{"formula": "Hf4Co7Ge6", "sg": "Im-3m", "xc": "DFT-PBEsol", "electronic density of states near the Fermi level (within about 0.4 eV) [states/eV per atom]": 0.514}
{"formula": "La2Y6Ag3Au", "sg": "I4mm", "xc": "DFT-r2SCAN", "electronic density of states near the Fermi level (within about 0.4 eV) [states/eV per atom]": 1.016, "max. Γ phonon freq. (computed cell) [cm⁻¹]": 149.8, "mixing energy relative to LaY3Ag2 and LaY3Au2 in the P4/mmm structure [meV atom⁻¹]": -1.873}
{"formula": "Mg5CuZn4", "sg": "P4/mmm", "xc": "DFT-r2SCAN", "electronic density of states near the Fermi level (within about 0.4 eV) [states/eV per atom]": 0.269}
{"formula": "CrMnPd6", "sg": "P4/mmm", "case": "Fe_Mn, 1 in 4", "xc": "DFT-r2SCAN", "electronic density of states near the Fermi level (within about 0.4 eV) [states/eV per atom]": 1.055, "spin polarisation near the Fermi level [%]": 18.87, "net spin magnetisation per cell [μB]": 32.45, "maximum spin magnetic moment on a single atom [μB]": 4.303}
{"formula": "HfTa2Nb2C5", "sg": "C2/m", "case": "Ge_C (next to 1 Hf, 2 Nb and 3 Ta), 1 in 15", "xc": "DFT-HSE06", "electronic density of states near the Fermi level (within about 0.4 eV) [states/eV per atom]": 0.258}
{"formula": "La4PdAg3", "sg": "P4/mmm", "case": "Cd substituting for Pd, 1 in 4", "xc": "HSE12", "electronic density of states near the Fermi level (within about 0.4 eV) [states/eV per atom]": 0.619}
{"formula": "TaWMo2Se8", "sg": "Imm2", "case": "In_Mo, 1 in 4", "xc": "rVV10", "electronic density of states near the Fermi level (within about 0.4 eV) [states/eV per atom]": 0.600}
{"formula": "CaLa3Bi4", "sg": "Pm-3m", "case": "Y substituting for La, 1 in 12", "xc": "DFT-PBEsol", "electronic density of states near the Fermi level (within about 0.4 eV) [states/eV per atom]": 0.688}